trigonal Cs3Ca2SnCl9 [P-3m1]
functional: r²SCAN+rVV10
E_f: -2.35 eV per atom

trigonal Ba3ScIr2O9 [P-3m1]
functional: DFT (r2SCAN)
E_f: -2.36 eV per atom

monoclinic La4AuBr5 [C2/m]
functional: r²SCAN+rVV10
E_f: -1.71 eV per atom

monoclinic Y4IrTe2S [P2/m]
functional: r²SCAN+rVV10
E_f: -1.59 eV per atom